First-principles data

According to HSE06 ΔSCF on r2SCAN+rVV10 geometries, a surface Al atom (bonded to 5 O; 1.4 Å below the adsorbate-free surface's top heavy atom) beside the adsorbed product of the step O-H* + WF6 → O-WF5* + HF on hydroxylated α-Al$_2$O$_3$(0001) surface with 15.3 bridging OH groups per nm² (at a coverage of 0.73/nm²) (remark: its lab check passed, but had no case like this; its calibration, in a metal, may not carry over; the product may have lower forms) has a binding energy E$_b$ of the aluminum 2p3/2 level with respect to the vacuum level of the surface without adsorbates (calibrated to one measured line) of 77.83 eV.